First-principles data

| Formula | Symmetry | System | Functional | Surface energy [J/m2] |
|---|---|---|---|---|
| Ni2FeO2(BO3) | Pbam | (001) surface, ending in half a plane of Ni3O4 over NiFe2O6B2 | r²SCAN+U | 1.22 |
| PrRh2Ge2 | I4/mmm | (101) face, terminated by a half layer of Pr, with Rh beneath | r2SCAN meta-GGA | 1.59 |
| ZrRhGe | Pnma | (101) surface, ending in Ge over Zr | r2SCAN meta-GGA | 1.84 |
| Y5Co5Ga | Cmcm | (011) face, Co-terminated, with Y, Y, YCo2, Y and YCo2 beneath | r2SCAN meta-GGA | 1.18 |
| Nb3AlC | Cmcm | (130) face, Al-terminated, with 3 Nb beneath | r2SCAN meta-GGA | 2.27 |
| Ti2NiP5 | Pnma | (100) surface, ending in P over P | r2SCAN meta-GGA | 1.43 |
| Ba3(PO4)2 | R-3m | (0001) surface, ending in Ba over 3 O | r2SCAN meta-GGA | 0.43 |
| rock-salt SrS | - | (210) face, SrS-terminated, with SrS beneath | r²SCAN+rVV10 | 0.85 |